First-principles data

Calculations on Mo on Al's site in wurtzite AlN (P63mc) (charge 0, spin 1/2, about Cs symmetry) with PBEsol on HSE06 geometries (remark: the ground state is unsure) yield a total spin population on the Al atoms of 0.08 electrons, a total spin population on the Mo atoms of 0.73 electrons and a total spin population on the N atoms of 0.19 electrons.
Calculations on the Zn_{Al}-C_{Al} complex in α-Al2O3 (spin-3/2 center with charge +3 and roughly C3 symmetry) with r²SCAN on HSE06 geometries (remark: a state with opposed spins is lower; the ground state is unsure) yield a total spin population on the Al atoms of -0.04 electrons, a total spin population on the C atoms of 0.00 electrons, a total spin population on the O atoms of 3.04 electrons and a total spin population on the Zn atoms of 0.00 electrons.